DFT results

| Compound | Symmetry | Case | Functional | Remark | Result |
|---|---|---|---|---|---|
| Y2SSeH2 | P-3m1 | (11-20) surface, 7.5 Å film | GGA-PBEsol | - | electron affinity 3.20 eV |
| (110) PtRh surface | I41/amd, #141 | d_slab = 6.8 Å | OFR2 | - | work function 4.72 eV |
| Nb2ZrHfSe6Te2 | Pm, #6 | - | revTPSS | doubtful: it includes the strain energy of another functional's geometry | energy of mixing from HfNbSe3Te and ZrNbSe3Te in the Pm structure 2.546 meV/atom |
| Pt5Ti | - | film, in (100) orientation,, around 10 Å in thickness | v2-sregTM | - | work function 5.16 eV |
| CaHe2ZrF6 | Fm-3m | - | GGA-PBEsol | - | lowest optical phonon at the zone centre (negative if imaginary) 50.85 cm⁻¹ |
| (10-11) Ni6HfGe6 surface | P6/mmm, #191 | d_slab = 7.6 Å | vdW-DF-cx | - | density of states within about 0.2 eV of the Fermi level 0.796 states/eV per atom |
| Al6Fe | Cmcm, #63 | germanium-for-aluminum substitution (Ge_Al) (site 2 of 3), substitution level 1/24 | LDA | doubtful: it includes the strain energy of another functional's geometry | substitution energy 0.57 eV |
| In2Pt2Sr | P-1, #2 | aluminum-for-indium substitution (Al_In) (4-fold site), substitution level 1/12 | GGA-PBEsol | - | substitution energy -0.48 eV |
| Zn2Ag5Mg5 | C2/m, #12 | - | r²SCAN | - | density of states within about 0.4 eV of the Fermi level 0.292 states/eV per atom |
| Ca3Sb2P | P63, #173 | - | HSE | - | theoretical band gap 0.00 eV |
| MgCu4Bi | F-43m | Sn substituting for Bi, 1 in 4 | GGA-PBEsol | - | density of states within about 0.4 eV of the Fermi level 0.296 states/eV per atom |
| Ga7Te10 | R32, #155 | germanium-for-tellurium substitution (Ge_Te) (site 1 of 5), substitution level 1/20 | LDA | doubtful: it includes the strain energy of another functional's geometry | substitution energy 1.54 eV |
| (001) lanthanum diarsenide surface | P21/c, #14 | d_slab = 5.1 Å | HSE | - | electron affinity 3.07 eV |
| PdPt4MgSb | P4/mmm, #123 | neutral palladium-on-antimony antisite defect (Pd_Sb), 28-atom host supercell, chemical potentials taken from the elemental phases | HSE | doubtful: it includes the strain energy of another functional's geometry | defect formation energy 3.34 eV |
| Al2Pd5 | C2, #5 | - | r²SCAN | - | lattice constant a 8.234 Å; lattice constant b 12.17 Å; lattice constant c 8.289 Å |
| VLi2GeO5 | P4/nmm, #129 | tin-for-germanium substitution (Sn_Ge), substitution level 1/4 | r²SCAN | - | lattice constant a 6.571 Å; lattice constant c 4.548 Å; mean distance from the doped site to its 4 nearest neighbours 1.938 Å; change in volume per atom 2.909 % |
| Ca5Ag2Cd | Fmmm | Mg substituting for Ag, 1 in 8 | r²SCAN | - | substitution energy 0.86 eV |
| V5Ru6Si | Cmmm | (010) surface, 19.0 Å film | r²SCAN | - | density of states within about 0.2 eV of the Fermi level 0.945 states/eV per atom |
| Pt2Sn2S3Se5 | P3m1, #156 | - | r2SCAN+rVV10 | - | lattice constant a 3.712 Å; lattice constant c 22.68 Å |
| (10-11) Sn4Pt2Rh surface | R-3m, #166 | d_slab = 7.2 Å | r2SCAN+SOC | - | density of states within about 0.2 eV of the Fermi level 0.453 states/eV per atom |
| V3Se4 | C2/m, #12 | - | GGA-PBEsol | not the ground state | energy of formation -0.78 eV per atom |
| (11-20) SnHf6C surface | R-3, #148 | d_slab = 12.7 Å | r²SCAN | - | work function 3.66 eV |
| TaPd2Zn | P4/mmm | (110) surface, 6.0 Å film | r²SCAN | - | work function 4.39 eV |
| WTa2Zr3C6 | P1, #1 | boron-for-carbon substitution (B_C) (next to 2 Ta, 1 W and 3 Zr), substitution level 1/18 | GGA-PBEsol | - | lattice constant a 3.209 Å; lattice constant b 6.419 Å; lattice constant c 7.156 Å; mean distance from the doped site to its 6 nearest neighbours 2.296 Å; change in volume per atom 0.502 % |
| CdIn2S2Se2 | C2 | Te substituting for S, 1 in 10 | SevenNet-l3i5 (machine-learned potential) | - | substitution energy 0.41 eV |
| (10-10) Cu2CaSi surface | R-3m, #166 | d_slab = 5.9 Å | GGA-PBEsol | - | surface energy 1.51 J/m² |
| MoSc2CaO6 | R3, #146 | neutral calcium-on-scandium antisite defect (Ca_Sc) (site 1 of 2), supercell of 40 atoms | r²SCAN | - | mean outward shift of the defect site's first shell of neighbours 0.161 Å; largest shift of a host atom 0.248 Å |
| Fe4CeB4 | P42/n, #86 | osmium-for-iron substitution (Os_Fe), with 12.5% osmium | HSE | - | theoretical widest gap near the Fermi level 0.640 eV; theoretical gap between filled and empty levels 0.640 eV |
| Co4Fe | P-3m1, #164 | ruthenium-for-iron substitution (Ru_Fe), with 25% ruthenium | LDA | - | density of states within about 0.4 eV of the Fermi level 1.335 states/eV per atom; spin polarisation near the Fermi level -21.55 %; net spin moment of the cell 30.84 μB; largest spin moment on one atom 2.238 μB |
| (100) Au2Sr4N surface | I4/mmm, #139 | d_slab = 10.1 Å | HSE | doubtful: it includes the strain energy of another functional's geometry | surface energy 0.44 J/m² |
| (100) SnIn2Au6 surface | C2/m, #12 | d_slab = 8.7 Å | GGA-PBEsol | - | mean distance to the nearest neighbour 2.763 Å; distance between the film's outermost nuclei 7.481 Å; shortest distance between two atoms 2.706 Å |
| Cd3Zn3S4Se2 | P1, #1 | - | PBEsol+D3(BJ) | doubtful: it includes the strain energy of another functional's geometry | energy of formation -0.64 eV per atom |